Simulation summary

We ran r2SCAN on B2 CoAl and found that its spin polarisation of the current, negative for the minority spin is 0.00 %, its lowest plasma frequency of any direction is 4.28 eV, its highest plasma frequency of any direction is 4.28 eV, its resistivity times mean free path is 19.5 10⁻¹⁶ Ω m², its resistivity times mean free path, along the best axis is 19.5 10⁻¹⁶ Ω m² and its resistivity times mean free path, along the worst axis is 19.5 10⁻¹⁶ Ω m².
When Ru4Si3 in No. 62 is calculated with r2SCAN, the spin polarisation of the current, negative for the minority spin is 0.00 %, the lowest plasma frequency of any direction is 1.74 eV, the highest plasma frequency of any direction is 3.62 eV, the resistivity times mean free path is 22.2 10⁻¹⁶ Ω m², the resistivity times mean free path, along the best axis is 13.6 10⁻¹⁶ Ω m² and the resistivity times mean free path, along the worst axis is 49.5 10⁻¹⁶ Ω m².
When Ta2Co3IrGa2 in No. 115 is calculated with r2SCAN, the spin polarisation of the current, negative for the minority spin is 100 %, the lowest plasma frequency of any direction is 2.07 eV, the highest plasma frequency of any direction is 2.30 eV, the resistivity times mean free path is 42.7 10⁻¹⁶ Ω m², the resistivity times mean free path, along the best axis is 39.8 10⁻¹⁶ Ω m² and the resistivity times mean free path, along the worst axis is 44.3 10⁻¹⁶ Ω m².
When L12 ZrIr3 in No. 221 is calculated with r2SCAN, the spin polarisation of the current, negative for the minority spin is 0.00 %, the lowest plasma frequency of any direction is 6.13 eV, the highest plasma frequency of any direction is 6.13 eV, the resistivity times mean free path is 8.4 10⁻¹⁶ Ω m², the resistivity times mean free path, along the best axis is 8.4 10⁻¹⁶ Ω m² and the resistivity times mean free path, along the worst axis is 8.4 10⁻¹⁶ Ω m².